Computed values

SevenNet-0+D3(BJ) (machine-learned potential) run on 6H-SiC, started as P63mc finished: enthalpy of formation = -0.3 eV atom⁻¹; vs experiment: formation enthalpy = -65.2 kJ/mol (6H, 298 K)